Calculated properties

r²SCAN+rVV10 gives the reaction O-[C5H13O2Si]* + MoCl5 → O-MoCl4* + [C5H13O2Si]Cl at a full inhibitor layer of trimethoxy(propyl)silane (bound by Si(nPr)(OMe)3 + H* → SiC5H13O2* + CH4O; 2.8 per nm²) on OH-terminated amorphous SiO2 (4.1 OH nm⁻²) (1.45 nm² supercell) (remark: an unconfirmed saddle; one patch of a glass that a learned potential made; the slab has a lower form) a Bader charge on the reacting O atom in the transition state of -1.42 e, a Bader charge on the reacting Si atom in the transition state of 3.17 e, a Bader charge on the reacting Mo atom in the transition state of 2.23 e and a Bader charge on the reacting Cl atom in the transition state of -0.51 e.
r²SCAN+rVV10 predicts that the reaction O-H* + SiMe2(NMe2)2 → O-SiMe2(NMe2)* + HNMe2 (first ligand exchange) on OH-terminated α-Al2O3(0001) with a bridging-OH coverage of 15.3 per nm² (1.37 nm² surface cell) has a Bader charge on the reacting O atom in the transition state of -1.61 e, a Bader charge on the reacting H atom in the transition state of 0.52 e, a Bader charge on the reacting Si atom in the transition state of 3.01 e and a Bader charge on the reacting N atom in the transition state of -1.33 e.
r²SCAN+rVV10 predicts that the reaction HfCl4 → HfCl3* + Cl* at a full inhibitor layer of bis(dimethylamino)dimethylsilane (bound by SiMe2(NMe2)2 + H* → SiC4H12N* + C2H7N; 1.7 per nm²), less one molecule per cell, on OH-terminated amorphous HfO2 (6.7 OH nm⁻²) (1.19 nm² supercell) (remark: one patch of a glass that a learned potential made) has a Bader charge on the reacting O atom in the transition state of -1.38 e and a Bader charge on the reacting Cl atom in the transition state of -0.74 e.
r²SCAN+rVV10 predicts that the reaction [C5H13O2Si]* + Ru(tmm)(CO)3 → [C5H13O2Si]Ru(tmm)(CO)2* + CO (Ru(tmm)(CO)3 = tricarbonyl(trimethylenemethane)ruthenium) at a full inhibitor layer of trimethoxy(propyl)silane (bound by Si(nPr)(OMe)3 + H* → SiC5H13O2* + CH4O; 2.0 per nm²) on amorphous TiO2 with 4.1 OH per nm² (1.46 nm² cell) (remark: an unconfirmed saddle; one patch of a glass that a learned potential made) has a Bader charge on the reacting O atom in the transition state of -1.41 e, a Bader charge on the reacting Ru atom in the transition state of 0.89 e and a Bader charge on the reacting C atom in the transition state of 1.12 e.
r²SCAN+rVV10 predicts that the reaction [C5H7O2]* + Ru(tmm)(CO)3 → [C5H7O2]Ru(tmm)(CO)2* + CO (Ru(tmm)(CO)3 = tricarbonyl(trimethylenemethane)ruthenium) at a full inhibitor layer of acetylacetone (enol) (bound by Hacac → C5H7O2* + ½ H2; 2.5 per nm²) on bare (0001) face of ruthenium (1.57 nm² supercell) has a Bader charge on the reacting O atom in the transition state of -1.18 e, a Bader charge on the reacting Ru atom in the transition state of 0.86 e and a Bader charge on the reacting C atom in the transition state of 1.14 e.